DFT results

Calculations on triclinic C₂₂H₁₉NOSe [P1] (under 3 GPa pressure) with rVV10 (remark: without LO-TO splitting) yield a maximum zone-center phonon frequency (no LO-TO splitting) of 3154 1/cm.